Computed values

| Formula | Symmetry | System | Method | E_vac − E_CBM [eV] |
|---|---|---|---|---|
| Cu3VSe4 | P-43m | (111) surface, ending in 3 Cu over Se, from the bulk band edges | r2SCAN | 4.81 |
| (210)-oriented luzonite-type In0.75Ga0.25As surface | P-43m, no. 215 | terminated by As over InGa, from the bulk band edges | HSE06 | 4.42 |